Simulation summary

At the GGA-PBEsol level, Cs₃KAu₂P₂ [No. 6] (using the Cs₃KAg₂P₂ cell parameters) shows a calculated smallest direct gap of 0.739 eV.
At the HSE06 level, RbLiSe [No. 129] (using the KLiSe cell parameters) shows a calculated smallest direct gap of 3.917 eV.